We ran r2SCAN-L on the neutral hydrogen interstitial (H_i) in Sb4O5Br2 (P21/c, #14) (44-atom simulation cell, with respect to the elemental phases) (remark: doubtful: it includes the strain energy of another functional's geometry) and found that its ΔEf is 1.5 eV.
We ran HSE06 on a neutral iodine-on-gold antisite (I_Au) in Ba2AuO2I (R-3m, #166) (24-atom simulation cell, with respect to the elemental phases) (remark: doubtful: it includes the strain energy of another functional's geometry) and found that its ΔEf is -0.3 eV.
We ran r2SCAN on a neutral Ga-on-Sb antisite (site 5 of 5) in Ga2Al5As2Sb5 (R3m) (42-atom cell, from the pure elements) and found that its ΔEf is 1.7 eV.
We ran vdW-DF2 on a neutral gallium-on-lanthanum antisite (Ga_La) in LaGaSe2 (Pmc21, #26) (32-atom simulation cell, with respect to the elemental phases) (remark: doubtful: it includes the strain energy of another functional's geometry) and found that its ΔEf is 4.6 eV.
When a neutral silver vacancy defect (Vac_Ag) in Ca2RuAgO6 (R3, #146) (40-atom simulation cell, with respect to the elemental phases) is calculated with r2SCAN, the ΔEf is 1.7 eV.
When a neutral hafnium-on-niobium antisite (Hf_Nb) in HfNbN2 (Pbcm, #57) (32-atom simulation cell, with respect to the elemental phases) is calculated with N12 (remark: doubtful: it includes the strain energy of another functional's geometry), the ΔEf is -1.2 eV.
When a neutral antimony vacancy defect (Vac_Sb) (8-fold site) in RbMg4Sb3 (R-3m, #166) (32-atom simulation cell, with respect to the elemental phases) is calculated with PBEsol, the ΔEf is 2.9 eV.
When a neutral arsenic vacancy defect (Vac_As) in Y6As2PS3 (P-1, #2) (36-atom simulation cell, with respect to the elemental phases) is calculated with r2SCAN-L (remark: doubtful: it includes the strain energy of another functional's geometry), the ΔEf is 3.9 eV.
We ran r2SCAN+rVV10 on a neutral Ga interstitial in GaBNP (P3m1) (36-atom cell, from the pure elements) (remark: doubtful: it includes the strain energy of another functional's geometry) and found that its ΔEf is 7.6 eV.
When a neutral germanium vacancy defect (Vac_Ge) in Sr2ZnGeN (P-1, #2) (30-atom simulation cell, with respect to the elemental phases) is calculated with r2SCAN, the ΔEf is 0.3 eV.
We ran HSE06 on a neutral aluminum vacancy defect (Vac_Al) (next to 8 Al, 2 Rh and 2 Ti) in TiRh2Al8 (Immm, #71) (33-atom simulation cell, with respect to the elemental phases) (remark: doubtful: it includes the strain energy of another functional's geometry) and found that its ΔEf is 2.0 eV.
When a neutral tellurium-on-zinc antisite (Te_Zn) (site 2 of 7) in Zn7S6Te (R3m, #160) (42-atom simulation cell, with respect to the elemental phases) is calculated with r2SCAN, the ΔEf is 4.2 eV.
We ran PBEsol on a neutral Ag interstitial in Mg3Y3AuAgCu (P3) (27-atom cell, from the pure elements) and found that its ΔEf is 1.3 eV.
When a neutral selenium vacancy defect (Vac_Se) (site 4 of 5) in PtSeTe (P3m1, #156) (45-atom simulation cell, with respect to the elemental phases) is calculated with rVV10, the ΔEf is 1.6 eV.
We ran PBEsol on a neutral tantalum vacancy defect (Vac_Ta) (next to 12 Co and 4 Ta) in TiTa3Co8 (P-4m2, #115) (24-atom simulation cell, with respect to the elemental phases) and found that its ΔEf is 2.9 eV.
When the neutral copper interstitial (Cu_i) in SnSi11 (P31m, #157) (36-atom cell, Sn-rich growth conditions) is calculated with r2SCAN (remark: doubtful), the ΔEf is 1.6 eV.
We ran r2SCAN on the neutral carbon interstitial (C_i) in Hf3TaN4 (Pmm2, #25) (32-atom simulation cell, with respect to the elemental phases) and found that its ΔEf is 4.0 eV.
When a neutral Ni-on-Zn antisite in MgNi4Zn (F-43m) (24-atom cell, from the pure elements) is calculated with r2SCAN, the ΔEf is 0.8 eV.
When the neutral oxygen interstitial (O_i) in CaMg4Rh (Pmma, #51) (48-atom simulation cell, with respect to the elemental phases) is calculated with rMS-RPBEl (remark: doubtful: it includes the strain energy of another functional's geometry), the ΔEf is -4.1 eV.
We ran r2SCAN+rVV10 on the neutral oxygen interstitial (O_i) in Sc3In3Al2N8 (P3m1, #156) (32-atom simulation cell, with respect to the elemental phases) and found that its ΔEf is 0.2 eV.
We ran WC on a neutral tin vacancy defect (Vac_Sn) in Sn2Ge3SiN8 (Imm2, #44) (28-atom simulation cell, with respect to the elemental phases) (remark: doubtful: it includes the strain energy of another functional's geometry) and found that its ΔEf is 5.9 eV.
When the neutral nitrogen interstitial (N_i) in Hf3Co2Zn3 (P31m, #157) (24-atom simulation cell, with respect to the elemental phases) is calculated with TM (remark: doubtful: it includes the strain energy of another functional's geometry), the ΔEf is -0.8 eV.
We ran r2SCAN+rVV10 on a neutral hafnium vacancy defect (Vac_Hf) (next to 3 S) in Hf3SSeTe4 (P3m1, #156) (36-atom simulation cell, with respect to the elemental phases) (remark: doubtful: the cell, or its vacuum, may be too small for this result) and found that its ΔEf is 5.1 eV.
We ran PBEsol on a neutral tantalum-on-molybdenum antisite (Ta_Mo) in TaMoCN (P-3m1, #164) (32-atom simulation cell, with respect to the elemental phases) and found that its ΔEf is -0.7 eV.
When a neutral magnesium vacancy defect (Va_Mg) (8-fold site) in Mg3VRh4 (P4/mmm, #123) (32-atom simulation cell, with respect to the elemental phases) is calculated with r2SCAN, the ΔEf is 3.4 eV.
We ran LDA on a neutral scandium vacancy defect (Vac_Sc) in rock-salt ScP (Fm-3m, #225) (32-atom cell, P-rich growth conditions) and found that its ΔEf is 3.3 eV.
When a neutral nickel-on-copper antisite (Ni_Cu) in Mg2NiCu3 (R-3m, #166) (24-atom simulation cell, with respect to the elemental phases) is calculated with PBEsol, the ΔEf is 0.0 eV.
When a neutral S-on-Mo antisite in WMo2S6 (Cm) (36-atom cell, from the pure elements) is calculated with rVV10, the ΔEf is 5.6 eV.
When a neutral nickel vacancy defect (Vac_Ni) in SrNi2Si2 (I4/mmm, #139) (25-atom simulation cell, with respect to the elemental phases) is calculated with r2SCAN+rVV10, the ΔEf is 1.6 eV.
We ran PBEsol on a neutral zinc-on-vanadium antisite (Zn_V) in VMn2Zn (P4/mmm, #123) (32-atom simulation cell, with respect to the elemental phases) (remark: doubtful) and found that its ΔEf is 0.8 eV.
We ran r2SCAN on a neutral indium vacancy defect (Vac_In) in PtInF6 (P-1, #2) (32-atom simulation cell, with respect to the elemental phases) (remark: doubtful: it includes the strain energy of another functional's geometry) and found that its ΔEf is 4.7 eV.
When a neutral copper interstitial (Cu_i) in CuAsSe (Pnma, #62) (24-atom simulation cell, with respect to the elemental phases) is calculated with HSE06 (remark: doubtful: it includes the strain energy of another functional's geometry), the ΔEf is 1.2 eV.